When a regular Si-Si bond with added 2 H near the interface of Si4O5N2 on Si(001) (1.0 Å on the silicon side of interface no. 1) is calculated with HSE06 (remark: one site in one model; not checked against measurements), the binding energy (positive if bound) relative to 2 separate atoms of interstitial H 5.5 Å into the Si (Fermi level at the VBM of Si) is 1.46 eV, the binding energy (positive if bound) relative to 2 separate atoms of interstitial H 5.5 Å into the Si (Fermi level at mid-gap of Si) is 2.57 eV and the binding energy (positive if bound) relative to 2 separate atoms of interstitial H 5.5 Å into the Si (Fermi level at the CBM of Si) is 2.52 eV.